DFT results

Q: What does DFT-LDA give for InSc4N5 (R-3m) ((0001) plane strained biaxially by +1%)?
A: The perpendicular strain ε⊥ along the (0001) normal is -0.524 %.

Q: What does PET-MAD-S 1.6+D3(BJ) (machine-learned potential) give for ZrSnCa2O6 (Fm-3m) (15 GPa) (remark: without LO-TO splitting)?
A: The highest Γ-point phonon frequency is 1001 cm-1.

Q: What does PBE+D3(BJ) give for VWSSe3 (P3m1) (+3% biaxial strain in the (0001) plane, other dimensions held)?
A: The net spin moment is 0.15 μ_B/atom.

Q: What does SCAN give for Ni3Pb2S2 (R-3m) (-1.5% biaxial strain in the (0001) plane)?
A: The energy difference ΔE with respect to the unstrained lattice is 2.741 meV/atom and the average of the two in-plane principal stresses (tension taken as positive) is -1.577 GPa.

Task: estimate the HSE06@PBE result for Zn2CdMgSe4 (Pm).
Answer: calculated smallest valence-to-conduction band gap at the same k-point 2.114 eV

Q: What does WC give for Zn2Ni9Nb (P4/mmm)?
A: The largest on-site spin moment is 0.395 Bohr magnetons.

Q: What does HSE06 hybrid DFT give for HfSr2GeO6 (Fm-3m) (using the Sr2HfSnO6 cell parameters)?
A: The calculated band gap Eg is 4.57 eV.

Task: estimate the MACE-MPA-0 (machine-learned potential) result for SnCo2Ag (F-43m).
Answer: min. optical phonon freq. at Γ (imag. as negative) 55.03 cm-1

Task: estimate the PBE+D3 result for Ga3InAs4 (P-43m) (remark: doubtful; without LO-TO splitting).
Answer: highest Γ-point phonon frequency 240 cm-1

Q: What does PET-OMat-S (machine-learned potential) give for PtMo (P-6m2) ((0001) plane strained biaxially by -3%) (remark: without LO-TO splitting)?
A: The highest Γ-point phonon frequency is 199 cm-1.

Task: estimate the Stillinger-Weber (force field) result for Hg6S3Se2Te (Cm).
Answer: bulk modulus B0 57 GPa

Q: What does DFT-LDA give for BiAg3 (Pmm2)?
A: The electronic DOS in a window of about ±0.2 eV centered on the Fermi energy is 0.304 states/eV per atom and the average Fermi velocity is 9.580 10⁵ m/s.

Task: estimate the DFT (PBEsol) result for barium dichloride (Pnma) ((100) plane strained biaxially by -1.5%).
Answer: hole effective mass (harmonic mean over directions) 1.220 m₀, energy difference ΔE with respect to the unstrained lattice 2.555 meV/atom and average of the two in-plane principal stresses (tension taken as positive) -0.935 GPa

Task: estimate the DFT (PBEsol) result for zirconium orthogermanate (P-4m2) (using the ZrTiO4 cell parameters).
Answer: average nearest-neighbor distance 1.968 angstrom and mean Ge-site bond distance (CN = 4) 1.942 angstrom

Task: estimate the DFT (PBEsol) result for delafossite copper indium oxide ((11-20) plane strained biaxially by +1.5%).
Answer: min. optical phonon freq. at Γ (imag. as negative) 124.5 cm-1

Q: What does r2SCAN meta-GGA give for TiPbN2 (P4/nmm) ((100) plane strained biaxially by -1.2%)?
A: The atomic volume is 14.2 Å³/atom.

Q: What does WC give for AlBNAs (Pmm2) (at 12 GPa)?
A: The electronic DOS in a window of about ±0.2 eV centered on the Fermi energy is 0.180 states/eV per atom and the average Fermi velocity is 8.641 10⁵ m/s.

Q: What does DFT (PBE) give for SnGe7Si2 (R3m) ((0001) plane strained biaxially by -1%)?
A: The electronic DOS in a window of about ±0.2 eV centered on the Fermi energy is 0.062 states/eV per atom, the energy difference ΔE with respect to the unstrained lattice is 2.385 meV/atom and the average of the two in-plane principal stresses (tension taken as positive) is -1.444 GPa.

Task: estimate the DFT (PBEsol) result for KFeZr2O6 (P4/mmm).
Answer: total DOS at the Fermi energy 0.248 states/eV per atom, spin polarization around the Fermi energy -100 % and largest on-site spin moment 3.786 Bohr magnetons

Task: estimate the DFT (PBEsol) result for elemental rhodium (Fm-3m) (remark: doubtful).
Answer: elastic tensor component C11 473.5 GPa, elastic tensor component C12 210.1 GPa, Hill-averaged Poisson ratio 0.253 and longitudinal sound speed in the polycrystalline material 6.496 km/s
In experiments on it, the C11 is 413 GPa (fcc, 300 K), the C12 is 194 GPa (fcc, 300 K), the Poisson's ratio is 0.26 (fcc, 298 K, annealed) and the longitudinal speed of sound is 6190 m/s (fcc, 293 K).

Q: What does DFT (PBEsol) give for an ultrathin sheet of ScSbSe2Te?
A: The calculated band gap Eg is 1.32 eV.

Task: estimate the r2SCAN meta-GGA result for TaRuBa2O6 (P4/mmm).
Answer: electronic DOS in a window of about ±0.2 eV centered on the Fermi energy 0.199 states/eV per atom, spin polarization around the Fermi energy -79.29 % and largest on-site spin moment 0.649 Bohr magnetons

Task: estimate the WC result for rocksalt barium monosulfide ((001) plane strained biaxially by +1%) (remark: doubtful).
Answer: electron effective mass m* 0.40 m₀

Q: What does DFT (PBEsol) give for GeSi14C (P3m1) (+1.6% uniaxial strain along [11-20])?
A: The lattice parameter a is 3.749 angstrom, the unit-cell edge length c is 24.85 angstrom, the density is 2.596 g/cm³, the average nearest-neighbor distance is 2.267 angstrom, the d_min(Si–first shell) is 1.926 angstrom and the distance from Si to its farthest first-shell neighbor is 2.397 angstrom.